{"compound": "clean Cu(111)", "system": "reaction Zr(NMe2)4 → C8H23N4Zr* + H* (by C-H scission; Zr(NMe2)4 = tetrakis(dimethylamido)zirconium) at a full inhibitor layer of acetic acid (bound by AcOH → C2H3O2* + ½ H2; 6.7 per nm²), less one molecule per cell,, 1.48 nm² cell", "method": "r2SCAN+rVV10", "remark": "an unconfirmed saddle; the inhibitors move aside, over an unknown barrier", "net Bader charge of the reacting Cu atom at the TS [e]": 0.05, "net Bader charge of the reacting C atom at the TS [e]": 0.54, "net Bader charge of the reacting H atom at the TS [e]": -0.17}